{"formula": "polar Pca2₁ ZrO₂ with cation-site fractions of 3.12% Mg and 3.12% W", "case": "0 GPa, Zr₃₀MgWO₆₄ quasirandom supercell, single configuration", "xc": "HSE06 on r²SCAN+rVV10 geometries", "remark": "not checked against measurements", "computed VBM–CBM gap (counting any defect levels) [eV]": 3.88}